First-principles data

A Ti_{Hf}-O_{i} pair in o-hafnia [Pca2_1] (charge -1, spin 1/2, about C1 symmetry, nucleus: Hf with 8 O at 2.08 to 2.46 Å, 2.09 Å from the atom with the most spin) was studied in DD-PBE0 on HSE06 geometries (remark: this charge is never the stable one; the electron may be partly the host's own), where its Voronoi spin population of the atom equals -0.012 electrons.
Within HSE06, a W_{i} center in wurtzite gallium nitride [P6_3mc] (charge +1, spin 1/2, about Cs symmetry, nucleus: W with 3 N at 1.81 to 2.16 Å and 4 Ga at 2.34 to 2.71 Å, part of the defect and with the most spin) is found to have a Voronoi spin population of the atom of 0.631 electrons, a s-projected spin magnetization within the atom's PAW sphere of 0.057 electrons, an integrated p spin density inside the atomic PAW sphere of 0.005 electrons, an integrated d spin density inside the atomic PAW sphere of 0.534 electrons and an atomic f spin population ρ_f (PAW sphere) of 0.001 electrons.
A La_{Zr}-Ta_{Hf} pair in HZO [Pc] (polar orthorhombic phase, Hf and Zr in alternate (001) planes, charge -1, spin 1/2, about C1 symmetry, nucleus: La with 8 O at 2.25 to 2.93 Å, part of the defect, 3.74 Å from the atom with the most spin) was studied in PBEsol on HSE06 geometries, where its Voronoi spin population of the atom equals 0.002 electrons.
Within PBEsol on HSE06 geometries, Se on O's site in monoclinic ZrO2 [P21/c] (charge +1, spin 1/2, on the O site with 3 Zr at a mean 2.09 Å, about C1 symmetry, nucleus: Se with 2 O at 2.42 to 2.58 Å and 4 Zr at 2.52 to 2.95 Å, part of the defect and with the most spin) (remark: this charge is never the stable one) is found to have a Voronoi spin population of the atom of 0.475 electrons.
Cl on C's site next to Ti on Si's site in 4H-SiC [P63mc] (4H polytype, charge -1, spin 1, on the quasi-cubic site of C and the quasi-cubic site of Si, about Cs symmetry, nucleus: Si with 4 C at 1.82 to 1.94 Å, 2.69 Å from the atom with the most spin, mean of 2 alike) was studied in DD-PBE0 on HSE06 geometries, where its Voronoi spin population of the atom equals 0.044 electrons.
Hf on Si's site next to Zr on Si's site in α-quartz SiO2 [P3221] (charge -1, spin 1/2, about C1 symmetry, nucleus: Zr with 4 O at 1.97 to 2.00 Å, part of the defect and with the most spin) was studied in HSE06 (remark: a lower, rearranged state exists), where its Voronoi spin population of the atom equals 0.450 electrons, its s-projected spin magnetization within the atom's PAW sphere equals 0.057 electrons, its integrated p spin density inside the atomic PAW sphere equals 0.004 electrons, its integrated d spin density inside the atomic PAW sphere equals 0.232 electrons and its atomic f spin population ρ_f (PAW sphere) equals 0.002 electrons.
Within HSE06, a Sb_{La} center in hexagonal lanthana (charge -1, spin 1/2, about Cs symmetry, nucleus: La with 7 O at 2.34 to 2.77 Å, 4.03 Å from the atom with the most spin, mean of 2 alike) (remark: this charge is never the stable one) is found to have a Voronoi spin population of the atom of 0.007 electrons, an integrated p spin density inside the atomic PAW sphere of 0.001 electrons, an integrated d spin density inside the atomic PAW sphere of 0.004 electrons and an atomic f spin population ρ_f (PAW sphere) of 0.002 electrons.
Within HSE06, an Au_{Si}-Cr_{i} pair in diamond cubic silicon [Fd-3m] (charge -1, spin 2, about Cs symmetry, nucleus: Cr with 9 Si at 2.48 to 2.80 Å and 1 Au at 2.59 Å, part of the defect and with the most spin) (remark: sensitive to the k-mesh) is found to have a Voronoi spin population of the atom of 3.794 electrons, a s-projected spin magnetization within the atom's PAW sphere of 0.043 electrons, an integrated p spin density inside the atomic PAW sphere of 0.041 electrons and an integrated d spin density inside the atomic PAW sphere of 3.539 electrons.
A Se_{P}-V_{P} pair in zinc-blende indium phosphide [F-43m] (charge +1, spin 1/2, about C1 symmetry, nucleus: Se with 4 In at 2.67 to 3.10 Å, part of the defect, 6.17 Å from the atom with the most spin) was studied in HSE06 (remark: this charge is never the stable one), where its Voronoi spin population of the atom equals 0.017 electrons, its s-projected spin magnetization within the atom's PAW sphere equals 0.004 electrons and its integrated p spin density inside the atomic PAW sphere equals 0.005 electrons.
A Ti_{Al}-H_{i} pair in 2H-aluminum nitride (charge +1, spin 1/2, about Cs symmetry, nucleus: Ti with 4 N at 1.94 to 2.14 Å, part of the defect and with the most spin) was studied in DD-PBE0 on HSE06 geometries (remark: this charge is never the stable one), where its Voronoi spin population of the atom equals 0.881 electrons.
A Nb_{Si} center in beta-silicon nitride (charge -1, spin 1, about Cs symmetry, nucleus: Nb with 5 N at 1.96 to 2.60 Å, part of the defect and with the most spin) was studied in PBEsol on HSE06 geometries, where its Voronoi spin population of the atom equals 1.236 electrons.
Within r2SCAN on HSE06 geometries, a Si_{Ga}-V_{Ga} pair in zinc-blende gallium phosphide (charge +1, spin 3/2, about Cs symmetry, nucleus: P with 4 Ga at 2.36 to 2.37 Å, 3.79 Å from the atom with the most spin, mean of 2 alike) (remark: the ground state is unsure) is found to have a Voronoi spin population of the atom of 0.051 electrons.